| Formula | Symmetry | Method | Volume [Å³/atom] |
|---|---|---|---|
| Pm | Fm-3m | DFT-LDA | 30.7 |
| Ga3PAs2 | P3m1 | PBE+D3(BJ) | 22.3 |